Q: What does PBEsol give for TiNbMo₄Ru₂ (space group R3̄m)?
A: The V/N is 15.0 Å³/atom.

Q: What does HSE06 give for a neutral Cu vacancy defect (VCu) in Co₄NiCu (space group R3) (24-atom cell, chemical potentials of the pure elements) (remark: doubtful: it includes the strain energy of another functional's geometry)?
A: The formation enthalpy is 0.58 eV.

Task: estimate the HSE06 result for a Pd₃Ge(010) slab (space group Pnma) (film thickness 3.9 Å).
Answer: near-Fermi-level density of states (DOS, window half-width ≈ 0.2 eV) 0.354 states/eV per atom

Task: estimate the Stillinger-Weber (force field) result for CdHg₃S₂SeTe (space group Amm2).
Answer: V/N 27.8 Å³/atom

Task: estimate the PBEsol result for a slab model of the (100) surface of Ni₂AuZn (around 8 Å in thickness, indices relative to the ordered structure's axes, outermost Au exchanged for Ag) (remark: doubtful: the cells may differ in a second way, such as a distortion that only some of them made, so their differences needn't come from the stated change).
Answer: magnetization M 0.07 μ_B/atom

Q: What does r2SCAN give for a neutral Sc vacancy defect (VSc) in ScRh₃B₄ (space group P6₃/m) (calculated in a cell of 32 atoms)?
A: The average outward breathing displacement of the defect's nearest neighbours is -0.042 Å and the maximum host-atom displacement Δr_max is 0.170 Å.

Task: estimate the PET-OMAD-S (machine-learned potential) result for the (100) surface of PtSn2 (space group P21/c) (12.1 Å film).
Answer: surface energy 0.86 J/m^2

Task: estimate the HSE06 result for a neutral Si interstitial (Siᵢ) in CuRhSiS₄ (space group Imma) (56-atom cell, chemical potentials of the pure elements) (remark: doubtful: it includes the strain energy of another functional's geometry).
Answer: formation enthalpy 3.19 eV

Task: estimate the r2SCAN result for V₂W₂B₃C (space group Cm).
Answer: near-Fermi-level density of states (DOS, window half-width ≈ 0.4 eV) 0.447 states/eV per atom

Task: estimate the PBEsol result for a CeIr₂Sn₂(100) slab (space group P4/nmm) (film thickness 6.6 Å).
Answer: calculated band gap 0.00 eV

Q: What does r2SCAN give for InPS₃ (space group Immm)?
A: The formation energy per atom is -0.35 eV per atom.

Task: estimate the MACE-MPA-0 (machine-learned potential) result for a Sn-for-P substitution (SnP) (next to 4 In) in In₇AlP₂Sb₆ (space group Pm) (sublattice concentration 1/4).
Answer: energy of substitution 0.31 eV